r2SCAN meta-GGA gives a free-standing 0.87 nm thick (111) film of TiSi2 (Fddd) (with a the shortest axis and c the longest, 14 atomic layers, both faces Si-terminated and cut 0.28 Å above the next Si layer, with 4.4 H atoms/nm² adsorbed in an ordered layer on the top face) (remark: not checked against measurements; for the clean film: partly reconstructed from the ideal cut) an E_ads per H atom (vs. ½ H2, negative = exothermic, ZPE excluded) of -0.34 eV.